Ta3Nb2Rh [P4/mmm] (+1.5% biaxial strain in the (001) plane, other dimensions held) was studied in MACE-MPA-0 (machine-learned potential), where its ΔE vs. the undeformed cell equals 11.71 meV/atom and its ⟨σ_∥⟩ (tension positive) equals 6.810 GPa.
Within rev-vdW-DF2, trigonal WTi2S2Se4 [P3m1] (-2% biaxial strain in the (0001) plane) is found to have a ΔE vs. the undeformed cell of 10.30 meV/atom and a ⟨σ_∥⟩ (tension positive) of -3.672 GPa.
Within GFN1-xTB (tight binding), tetragonal PbGeSi4N8 [I-4] (+3% shear strain between [100] and [001]) is found to have a ΔE vs. the undeformed cell of 3.030 meV/atom and a shear stress σ_s of 2.775 GPa.
Within DFT (PBEsol), orthorhombic Ga6AlN3As4 [Imm2] (+1.12% shear strain between [010] and [001]) is found to have a ΔE vs. the undeformed cell of 0.407 meV/atom and a shear stress σ_s of 0.679 GPa.